Calculated properties

r2SCAN gives IrRhB (Pnma) an energy of formation of -0.28 eV/atom. r2SCAN gives Hf$_4$UN$_5$ (R-3m) a bulk modulus of 255 GPa. HSE06 predicts that CuGa2AsTe2 (I-4m2) has a least vertical distance from the electrons' band to the next, near its edge, in HSE06, up to 5 eV of 0.61 eV. r2SCAN gives ZnBa$_2$TeO$_6$ (Fm-3m) a lattice thermal conductivity along a at 300 K by the Boltzmann equation in r2SCAN of 4.45 W/(m K), a lattice thermal conductivity along b at 300 K by the Boltzmann equation in r2SCAN of 4.45 W/(m K), a lattice thermal conductivity along c at 300 K by the Boltzmann equation in r2SCAN of 4.45 W/(m K), a free path beyond which half of the heat is carried at 300 K by the Boltzmann equation in r2SCAN of 15.8 nm, a mean lattice thermal conductivity with one isotope of each element at 300 K by the Boltzmann equation in r2SCAN of 4.49 W/(m K) and a share of the heat-carrying phonons' scattering that is by four-phonon collisions at 300 K by the Boltzmann equation in r2SCAN of 13.1 %. r2SCAN gives the (110) surface of Y3Zn4Si4 (Immm) a surface energy of 1.21 J/m2. r2SCAN predicts that the (120) surface of Cd$_5$Ca$_2$ (Ibam) has a work function of 3.49 eV. r2SCAN, harmonic gives perovskite InBiO$_3$ (Pna2$_1$) a top of the phonon spectrum by r2SCAN of 595 cm⁻¹, a lowest phonon among the waves that double the cell (negative if imaginary) by r2SCAN of 45 cm⁻¹, a ratio of the lowest phonon gap's upper edge to its lower (1 if there is no gap) by r2SCAN of 1, a root-mean-square displacement of In along one axis at 0 K by r2SCAN of 0.0331 Å, a mean frequency of In's vibrations by r2SCAN of 171 cm⁻¹ and a mean force constant of In by r2SCAN of 248 N/m. r2SCAN predicts that B1 HoSe has a shear modulus of 37 GPa and a Young's modulus of 97 GPa. linear response in PBEsol gives Pt$_3$La$_2$Si (Pmm2) an electron-phonon coupling λ of 0.62. r2SCAN, Reuss's bound at 300 K gives Ga$_2$Ta$_5$C$_3$ (R-3m) a Reuss bulk modulus at 300 K by r2SCAN of 220.6 GPa. HSE06 predicts that PbSnS2 (Pmc21) has a computed band gap of 1.18 eV. Measurements on PbSnS2 (Pnma) find an optical gap of 1.05 eV. r2SCAN, for the best-conducting or the mean polarisation gives Co$_2$FeB (Pnma) (remark: above a zero of ε1 at 0.92 eV that is too damped to count) an energy of the lowest plasmon for the best-conducting or the mean polarisation of 22.25 eV.